| Crystal | Case | Method | Remark | Result |
|---|---|---|---|---|
| amorphous InGaZnO4 of low density (5.53 g/cm³) | O atom (bonded to 2 In, 1 Ga and 1 Zn; 3.73 Å from the defect) at interstitial H (charge -1; as a hydroxyl; nearest metals In at 2.5 Å, Ga at 2.6 Å, In at 2.8 Å, In at 2.8 Å and Zn at 2.9 Å) | HSE06 on r²SCAN geometries | such values missed their lab check; a learned potential made the glass; it may ionize in a larger cell; metals trap two of the electrons, and in HSE06 such forms are almost never as stable as charge +1 | nuclear quadrupole coupling constant C_Q of ¹⁷O 4.93 MHz |
| In-Ga-Zn oxide (amorphous, 1:1:2 metal atomic ratio) | O atom (bonded to 1 Ga and 2 Zn at 1.83 to 1.97 Å), pristine, quenched model 2 | HSE06 on r²SCAN geometries | such values missed their lab check; a learned potential made the glass | nuclear quadrupole coupling constant C_Q of ¹⁷O 5.38 MHz |
| amorphous In-Ga-Zn oxide (In:Ga:Zn = 1:3:2) | O atom (bonded to 1 In, 1 Ga and 1 Zn; 2.54 Å from the defect) at an O vacancy (charge 0; the missing O was bonded to 3 Ga; nearest metals Ga at 1.4 Å, Ga at 1.7 Å, Ga at 1.9 Å, Zn at 3.5 Å and Zn at 3.5 Å) | r2SCAN | such values missed their lab check; a learned potential made the glass | nuclear quadrupole coupling constant C_Q of ¹⁷O 5.54 MHz; quadrupolar asymmetry parameter η$_Q$ 0.66 |
| In-Ga-Zn oxide (amorphous, 5:1:3 metal atomic ratio) | O atom (bonded to 1 Ga and 2 Zn at 1.84 to 1.98 Å), pristine, quenched model 4 | LAK on r²SCAN geometries | such values missed their lab check; a learned potential made the glass | nuclear quadrupole coupling constant C_Q of ¹⁷O 4.29 MHz |
| In-Ga-Zn oxide (amorphous, 4:2:3 metal atomic ratio) | O atom (neighbours Ga at 1.93 Å (which has 5 O), Zn at 1.98 Å (4 O), In at 2.20 Å (6 O), In at 2.26 Å (5 O); 2.48 Å from the defect) at an O vacancy holding one H (charge +1; as H on metal; the missing O was bonded to 3 In and 1 Zn; nearest metals In at 2.1 Å, In at 2.3 Å, Zn at 2.3 Å, In at 2.4 Å and Zn at 3.2 Å) | r2SCAN | such values missed their lab check; a learned potential made the glass; the sign means little, as η is near 1 | nuclear quadrupole coupling constant C_Q of ¹⁷O -2.38 MHz; quadrupolar asymmetry parameter η$_Q$ 0.93 |
| In-Ga-Zn oxide (amorphous, 3:2:1 metal atomic ratio) | O atom (bonded to 2 In, 1 Ga and 1 Zn; 3.76 Å from the defect) at an O vacancy (charge 0; the missing O was bonded to 2 In and 2 Ga; nearest metals In at 2.1 Å, In at 2.1 Å, Ga at 2.1 Å, Ga at 2.4 Å and In at 3.5 Å) | r2SCAN | such values missed their lab check; a learned potential made the glass | nuclear quadrupole coupling constant C_Q of ¹⁷O 2.10 MHz; quadrupolar asymmetry parameter η$_Q$ 0.60 |
| amorphous In-Ga-Zn oxide (In:Ga:Zn = 5:1:6) | O atom (bonded to 1 In and 3 Zn; 2.58 Å from the defect) at interstitial H (charge -1; as a hydroxyl; nearest metals Zn at 2.4 Å, In at 2.6 Å, In at 2.8 Å, In at 2.9 Å and In at 3.1 Å) | LAK on r²SCAN geometries | such values missed their lab check; a learned potential made the glass; metals trap two of the electrons, and in HSE06 such forms are almost never as stable as charge +1; includes a lasting rearrangement of the glass | nuclear quadrupole coupling constant C_Q of ¹⁷O 2.77 MHz |
| In-Ga-Zn oxide (amorphous, 3:1:2 metal atomic ratio) | O atom (bonded to 2 In and 1 Ga; 3.46 Å from the defect) at an O vacancy (charge 0; the missing O was bonded to 1 In, 1 Ga and 2 Zn; nearest metals Ga at 1.7 Å, In at 1.9 Å, Zn at 2.4 Å, Zn at 2.9 Å and Zn at 2.9 Å) | r2SCAN | such values missed their lab check; a learned potential made the glass; includes a lasting rearrangement of the glass | nuclear quadrupole coupling constant C_Q of ¹⁷O 4.59 MHz; quadrupolar asymmetry parameter η$_Q$ 0.28 |
| amorphous In-Zn oxide (In:Zn = 1:3) | O atom (bonded to 1 In and 3 Zn; 2.22 Å from the defect) at interstitial H (charge +1; as a hydroxyl; nearest metals Zn at 2.3 Å, Zn at 2.4 Å, Zn at 2.5 Å, Zn at 2.6 Å and Zn at 2.7 Å) | r2SCAN | such values missed their lab check; a learned potential made the glass; the sign means little, as η is near 1 | nuclear quadrupole coupling constant C_Q of ¹⁷O -3.51 MHz; quadrupolar asymmetry parameter η$_Q$ 0.97 |
| amorphous form of In$_2$O$_3$ | O atom (bonded to 4 In; 3.62 Å from the defect) at interstitial H (charge +1; as a hydroxyl; nearest metals In at 2.5 Å, In at 2.6 Å, In at 2.9 Å, In at 3.1 Å and In at 3.3 Å) | LAK on r²SCAN geometries | such values missed their lab check; a learned potential made the glass; the structure isn't a minimum in HSE06 | nuclear quadrupole coupling constant C_Q of ¹⁷O -1.69 MHz |
| In-Ga-Zn oxide (amorphous, 10:1:1 metal atomic ratio) | O atom (bonded to 2 In and 1 Ga; 2.80 Å from the defect) at interstitial H (charge -1; as H on metal; nearest metals In at 1.9 Å, In at 2.3 Å, In at 2.9 Å, Ga at 3.1 Å and Ga at 3.4 Å) | LAK on r²SCAN geometries | such values missed their lab check; a learned potential made the glass; usually not the lowest form at this charge | nuclear quadrupole coupling constant C_Q of ¹⁷O 3.73 MHz |
| In-Ga-Zn oxide (amorphous, 2:1:1 metal atomic ratio) | O atom (bonded to 2 In and 1 Ga; 3.15 Å from the defect) at interstitial H (charge -1; as a hydroxyl; nearest metals Ga at 2.4 Å, In at 2.7 Å, In at 2.7 Å, In at 2.8 Å and In at 2.8 Å) | LAK on r²SCAN geometries | such values missed their lab check; a learned potential made the glass; metals trap two of the electrons, and in HSE06 such forms are almost never as stable as charge +1 | nuclear quadrupole coupling constant C_Q of ¹⁷O 4.41 MHz |
| amorphous indium-gallium oxide (1:1 In:Ga) | O atom (bonded to 2 In and 1 Ga; 3.73 Å from the defect) at an O vacancy holding one H (charge -1; as H on metal; the missing O was bonded to 3 In and 1 Ga; nearest metals Ga at 1.7 Å, In at 1.8 Å, In at 2.5 Å, Ga at 3.6 Å and Ga at 3.7 Å) | HSE06 on r²SCAN geometries | such values missed their lab check; a learned potential made the glass; metals trap two of the electrons, and in HSE06 such forms are almost never as stable as charge +1 | nuclear quadrupole coupling constant C_Q of ¹⁷O 3.93 MHz |
| amorphous indium-zinc oxide (1:1 In:Zn) | O atom (bonded to 2 In and 1 Zn at 2.01 to 2.24 Å), pristine, quenched model 1 | r2SCAN | such values missed their lab check; a learned potential made the glass | nuclear quadrupole coupling constant C_Q of ¹⁷O 1.55 MHz; quadrupolar asymmetry parameter η$_Q$ 0.32 |
| amorphous gallium-zinc oxide (2:1 Ga:Zn) | O atom (bonded to 2 Ga and 1 Zn; 3.12 Å from the defect) at an O vacancy holding one H (charge +1; as H on metal; the missing O was bonded to 3 Ga; nearest metals Ga at 1.8 Å, Ga at 2.0 Å, Ga at 2.3 Å, Ga at 3.3 Å and Zn at 3.4 Å) | HSE06 on r²SCAN geometries | such values missed their lab check; a learned potential made the glass | nuclear quadrupole coupling constant C_Q of ¹⁷O 6.11 MHz |
| amorphous indium-zinc oxide (5:1 In:Zn) | O atom (bonded to 4 In; 3.37 Å from the defect) at interstitial H (charge +1; as a hydroxyl; nearest metals In at 2.5 Å, In at 2.6 Å, In at 2.7 Å, In at 2.9 Å and In at 3.0 Å) | HSE06 on r²SCAN geometries | such values missed their lab check; a learned potential made the glass | nuclear quadrupole coupling constant C_Q of ¹⁷O -1.96 MHz |
| amorphous form of Ga$_2$O$_3$ | O atom (bonded to 3 Ga; 3.51 Å from the defect) at an O vacancy holding two H (charge 0; as two H on metals; the missing O was bonded to 4 Ga; nearest metals Ga at 1.8 Å, Ga at 2.1 Å, Ga at 2.2 Å, Ga at 2.3 Å and Ga at 3.2 Å) | LAK on r²SCAN geometries | such values missed their lab check; a learned potential made the glass | nuclear quadrupole coupling constant C_Q of ¹⁷O 6.67 MHz |
| In-Ga-Zn oxide (amorphous, 2:1:3 metal atomic ratio) | O atom (bonded to 1 Ga and 2 Zn; 2.69 Å from the defect) at an O vacancy holding one H (charge -1; as H on metal; the missing O was bonded to 1 In, 1 Ga and 2 Zn; nearest metals In at 1.9 Å, Ga at 1.9 Å, Zn at 2.4 Å, Zn at 2.4 Å and Zn at 3.4 Å) | r2SCAN | such values missed their lab check; a learned potential made the glass; it may ionize in a larger cell; metals trap two of the electrons, and in HSE06 such forms are almost never as stable as charge +1 | nuclear quadrupole coupling constant C_Q of ¹⁷O -2.09 MHz; quadrupolar asymmetry parameter η$_Q$ 0.31 |
| amorphous indium-gallium oxide (2:1 In:Ga) | O atom (bonded to 1 In and 2 Ga; 3.72 Å from the defect) at interstitial H (charge -1; as a hydroxyl; nearest metals Ga at 2.4 Å, In at 2.6 Å, In at 2.6 Å, Ga at 2.8 Å and In at 2.9 Å) | LAK on r²SCAN geometries | such values missed their lab check; a learned potential made the glass; metals trap two of the electrons, and in HSE06 such forms are almost never as stable as charge +1 | nuclear quadrupole coupling constant C_Q of ¹⁷O 4.81 MHz |
| amorphous indium-zinc oxide (1:5 In:Zn) | O atom (bonded to 1 In and 3 Zn at 1.88 to 2.22 Å), pristine, quenched model 1 | r²SCAN with semicore states | such values missed their lab check; a learned potential made the glass | nuclear quadrupole coupling constant C_Q of ¹⁷O 5.26 MHz |
| amorphous In-Ga oxide (In:Ga = 3:1) | O atom (bonded to 3 In and 1 Ga; 3.65 Å from the defect) at interstitial H (charge -1; as a hydroxyl; nearest metals In at 2.6 Å, Ga at 2.6 Å, In at 2.8 Å, In at 2.8 Å and In at 3.1 Å) | HSE06 on r²SCAN geometries | such values missed their lab check; a learned potential made the glass; it may ionize in a larger cell; metals trap two of the electrons, and in HSE06 such forms are almost never as stable as charge +1; includes a lasting rearrangement of the glass | nuclear quadrupole coupling constant C_Q of ¹⁷O 2.32 MHz |
| In-Ga-Zn oxide (amorphous, 1:2:1 metal atomic ratio) | O atom (bonded to 1 In, 1 Ga and 1 Zn; 2.75 Å from the defect) at an O vacancy holding one H (charge +1; as H on metal; the missing O was bonded to 2 In and 1 Ga; nearest metals In at 2.0 Å, In at 2.1 Å, Ga at 3.0 Å, In at 3.3 Å and Zn at 3.3 Å) | r2SCAN | such values missed their lab check; a learned potential made the glass | nuclear quadrupole coupling constant C_Q of ¹⁷O 5.27 MHz; quadrupolar asymmetry parameter η$_Q$ 0.23 |
| amorphous gallium-zinc oxide (1:1 Ga:Zn) | O atom (bonded to 1 Ga and 2 Zn; to 1 Ga and 3 Zn without the defect; 2.92 Å from the defect) at an O vacancy holding two H (charge 0; as two H on metals; the missing O was bonded to 2 Ga and 1 Zn; nearest metals Ga at 1.8 Å, Zn at 1.9 Å, Ga at 2.2 Å, Zn at 3.2 Å and Ga at 3.2 Å) | HSE06 on r²SCAN geometries | such values missed their lab check; a learned potential made the glass | nuclear quadrupole coupling constant C_Q of ¹⁷O 5.36 MHz |
| In-Ga-Zn oxide (amorphous, 2:2:1 metal atomic ratio) | O atom (bonded to 1 In, 2 Ga and 1 Zn at 1.88 to 2.14 Å), pristine, quenched model 1 | LAK on r²SCAN geometries | such values missed their lab check; a learned potential made the glass | nuclear quadrupole coupling constant C_Q of ¹⁷O 1.93 MHz |